DFT results

[HSE06] Ru_W–V_Se complex in free-standing monolayer 2H-WSe2 (remark: such values missed their lab check): (0/+) level relative to the valence band maximum = 0.17 eV, (0/+) level's depth below the conduction band minimum = 1.90 eV, (+1/0) charge transition level relative to the vacuum level = -5.30 eV, (−/0) level relative to the valence band maximum = 1.66 eV, (−/0) level's depth below the conduction band minimum = 0.41 eV, (0/-1) charge transition level relative to the vacuum level = -3.81 eV
[r2SCAN+rVV10+SOC] 2% biaxially compressed free-standing ML 2H-WS2 containing one W_S defect (remark: the same atoms are lower as another defect; such values missed their lab check): (0/+) level relative to the valence band maximum = 0.59 eV, (0/+) level's depth below the conduction band minimum = 1.17 eV, (+1/0) charge transition level relative to the vacuum level = -5.07 eV, (−/0) level relative to the valence band maximum = 1.62 eV, (−/0) level's depth below the conduction band minimum = 0.14 eV, (0/-1) charge transition level relative to the vacuum level = -4.03 eV
[G0W0 from r2SCAN + r2SCAN relaxation energies] 3C-SiC (F-43m), Mo in an interstitial position (Mo(i)) (remark: a lower state may be missing; less sure for a partly filled d or f shell; a charge may not be stable; an unsure finite-size correction; not converged with the cell's size; not checked against measurements): (3+/4+) level relative to the valence band maximum = 0.08 eV
[rev-vdW-DF2] Zr substituting for Mo in free-standing monolayer 2H-MoSe2 (remark: such values missed their lab check): (2−/−) level relative to the valence band maximum = 1.30 eV, (2−/−) level's depth below the conduction band minimum = 0.19 eV, (-1/-2) charge transition level relative to the vacuum level = -4.23 eV